crystal	system	theory	remark	mean cation Bader charge in cation layer 7 (counted from the polarization's positive face) [e]	mean cation Bader charge in cation layer 8 (counted from the polarization's positive face) [e]
vacuum-separated Hf0.5Zr0.5O2 (101) slab containing 8 cation planes and constructed from the non-centrosymmetric orthorhombic structure (space group Pca2_1)	polar axis c, Hf and Zr in alternate planes, with 1 × (O replaced by N on the positive face and H⁺ added on the negative face) per 37 Å² cell	r2SCAN+rVV10	not checked against measurements	2.67	2.60